{"formula": "Ti6Ga2C", "sg": "P4/mmm", "case": "+1% uniaxial strain along [001]", "xc": "rMS-RPBEl", "average DOS within approximately ±0.2 eV of the Fermi level [states/eV per atom]": 0.970}
{"formula": "cubic Co₇Ag", "sg": "Fm3̄m", "case": "on the lattice of Co7Cu", "xc": "HSE", "average DOS within approximately ±0.2 eV of the Fermi level [states/eV per atom]": 0.306, "degree of spin polarisation around EF [%]": -27.88, "largest local magnetic moment (spin contribution) [μ_B]": 2.124}
{"formula": "orthorhombic SrYZn₄", "sg": "Immm", "xc": "LDA", "average DOS within approximately ±0.2 eV of the Fermi level [states/eV per atom]": 0.763}
{"formula": "SrIrZn2", "sg": "R3m", "case": "-4.5% biaxial strain in the (0001) plane", "xc": "GGA-PBEsol", "average DOS within approximately ±0.2 eV of the Fermi level [states/eV per atom]": 0.402, "average Fermi velocity [10⁵ m/s]": 4.121, "strain energy [meV per atom]": 62.79, "average in-plane stress (tensile positive) [GPa]": -10.51}
{"formula": "Ni5AgSn2", "sg": "Amm2", "xc": "HSE", "average DOS within approximately ±0.2 eV of the Fermi level [states/eV per atom]": 0.398}
{"formula": "monoclinic Au₄SnSiBi₄", "sg": "Pm", "case": "-0.75% biaxial strain in the (001) plane", "xc": "GGA-PBEsol", "average DOS within approximately ±0.2 eV of the Fermi level [states/eV per atom]": 0.468, "strain energy [meV per atom]": 0.497, "average in-plane stress (tensile positive) [GPa]": -0.427}
{"formula": "tetragonal RuCuAl", "sg": "P4/nmm", "case": "on the lattice of FeCuAl", "xc": "optB88-vdW", "average DOS within approximately ±0.2 eV of the Fermi level [states/eV per atom]": 0.753}
{"formula": "rhombohedral V₂CGa", "sg": "R3̄m", "xc": "HSE", "average DOS within approximately ±0.2 eV of the Fermi level [states/eV per atom]": 0.419, "average Fermi velocity [10⁵ m/s]": 4.439}
{"formula": "orthorhombic AuSbS", "sg": "Pmn2₁", "xc": "r²SCAN", "remark": "doubtful: it relaxed to a cell whose proportions differ from the given one's by over 8%", "average DOS within approximately ±0.2 eV of the Fermi level [states/eV per atom]": 0.130}
{"formula": "Zr2SSeTe2", "sg": "P3m1", "case": "+1% uniaxial strain along [11-20]", "xc": "HSE06+D3(BJ)", "average DOS within approximately ±0.2 eV of the Fermi level [states/eV per atom]": 0.101, "strain energy [meV per atom]": 0.649, "axial stress under uniaxial loading (tensile positive) [GPa]": 0.839}
{"formula": "tetragonal MgSc₃Ag₂", "sg": "P4/mmm", "xc": "r2SCAN+SOC", "average DOS within approximately ±0.2 eV of the Fermi level [states/eV per atom]": 0.819}
{"formula": "tetragonal MgVRu₂", "sg": "P4/mmm", "xc": "GGA-PBEsol", "average DOS within approximately ±0.2 eV of the Fermi level [states/eV per atom]": 0.676, "average Fermi velocity [10⁵ m/s]": 3.800, "Hill-averaged shear modulus GH [GPa]": 84.24, "VRH Young's modulus [GPa]": 218.5, "C11 [GPa]": 337.6, "C12 [GPa]": 139.5}